Simulation summary

compound	symmetry	case	method	remark	result	experimental value
PdPtNi2SiGe	P21/m	-	N12	doubtful: it includes the strain energy of another functional's geometry	ΔE_mix vs. P21/m PdPtNi2Ge2 and P21/m PdPtNi2Si2 5.418 meV per atom	-
niobium nickel silicide (NbNiSi)	P4/nmm	(100) surface, 8.8 Å film	DFT-PBEsol	-	surface energy 2.99 J m⁻²	-
MgMnBi2S4Cl2	C2/m	neutral native Cl interstitial, 30-atom cell	PBEsol+DMFT	not the ground state	maximum PM-phase persistent d-shell moment 4.777 Bohr magnetons; maximum short-time (τ = 0) d-shell moment 4.800 Bohr magnetons	-
CaPd4In2Sn	R-3m	-	DFT-r2SCAN	-	E_form -0.61 eV atom⁻¹	-
Th3P4-type Np3As4	-	-	DFT-PBEsol	-	density of states within about 0.4 eV of the Fermi energy 2.454 states/eV per atom; spin polarization around the Fermi energy 86.82 %; highest spin magnetic moment among all atomic sites 2.941 Bohr magnetons	ordered moment 1.7 μB (for Np, 0 K, Mössbauer spectroscopy)
Ag2Cu2TeO6	C2/m	(010) surface, 4.4 Å film	DFT-HSE06	not the ground state	surface energy 0.80 J m⁻²	-
BaGe7As12	R-3	-	DFT-r2SCAN	-	theoretical density 5.225 g cm⁻³; average distance from each atom to its closest neighbor 2.487 Å; a 13.27 Å; cell length c 9.654 Å; average distance from As to its 3 nearest neighbors 2.474 Å	-
InGa2Al3As6	Pmm2	-	DFT-PBEsol	-	calculated largest eigenvalue gap in the neighborhood of the Fermi level 0.689 eV; calculated HOMO-LUMO energy gap ΔEHL 0.689 eV	-
Sc2ZrO	P63/mmc	-	DFT-PBEsol	-	c33 208.8 GPa; c44 42.28 GPa; νH 0.267; longitudinal sound speed in the polycrystalline material 6.179 km/s; aggregate shear-wave velocity VS 3.486 km/s; Debye characteristic temperature from elastic data 450.8 K	-
La2Ir3PdAl4 intermetallic	P-4m2	neutral Pd on the La site, 40-atom cell	r²SCAN+SOC	-	density of states within about 0.4 eV of the Fermi energy 0.521 states/eV per atom	-
cadmium zinc selenide (Cd5ZnSe6)	P3m1	neutral missing Se atom (site 5 of 6), 36-atom cell, from the pure elements	PET-OMat-S (machine-learned potential)	-	formation energy E_f 2.79 eV	-
Li8O2BrCl3	Amm2	-	PBEsol+D3	-	E_form -2.00 eV atom⁻¹	-
Rh4Pt5 intermetallic	I4/mmm	-	DFT-r2SCAN	-	E_form -0.02 eV atom⁻¹	-
barium iridium platinum sulfide (BaIrPtS6)	P312	-	SevenNet-0 (machine-learned potential)	-	E_form -0.58 eV atom⁻¹	-
lanthanum iridium oxide (LaIrO4)	P21/c	(001) surface, 7.4 Å film	BLYP	doubtful: it includes the strain energy of another functional's geometry	surface energy 0.82 J m⁻²	-
Cu3AuLi16 intermetallic	I4/m	-	MACE-MPA-0 (machine-learned potential)	-	volume 16.4 Å^3/atom	-